the reaction CH2C(O)CC(C)O* → CHC(O)CC(C)O* + H* on Mo(321) by r²SCAN+rVV10//rev-vdW-DF2 (remark: the same calculation in rev-vdW-DF2 missed its lab check) -> activation energy from the adsorbed reactant 0.40 eV